Calculated properties

Within r2SCAN+rVV10, orthorhombic Bi1 Hf5 Pt4 [Pmmn, no. 59] is found to have a theoretical energy gap of 0.00 eV.